First-principles data

At the DFT-r2SCAN level, C diffusion along the Cu(111)/O-terminated α-quartz SiO₂(0001) coincidence interface (4:1 supercell match, relative rotation 0°, with the strain (2.8% and 2.8%) applied to SiO₂) (remark: this method missed its lab check; an idealized interface) shows an E(substitutional C) − E(most stable C state there) of 0.00 eV and a relative stability of the C interstitial (energy above the lowest-energy C state there) of 0.25 eV.